monoclinic HfO2 in P21/c, Sr on Hf's site next to Zr on Hf's site, charge -2 / r²SCAN / Bader charge of one O atom 0.8 Å from the defect center -1.28 e / Bader charge of one O atom 2.5 Å from the defect center (lower value of the 2 types at that distance) -1.36 e / mean Bader charge on the 2 O atoms in the higher-valued of 2 groups at 2.5 Å from the defect centre -1.29 e / Bader charge of one Hf atom 2.7 Å from the defect center 2.63 e / Bader charge of one O atom 2.9 Å from the defect center -1.36 e / Bader charge of one O atom 3.0 Å from the defect center -1.30 e